Formula & Symmetry & Theory & R2SCAN gap without the coupling [eV] \\
\hline
RbMg4Bi2Sb & P4/mmm, No. 123 & r2SCAN meta-GGA & 1.08 \\